PBEsol predicts that hexagonal MgSmZn (space group P-62m) has a net magnetic moment μ of 2.12 μB per atom.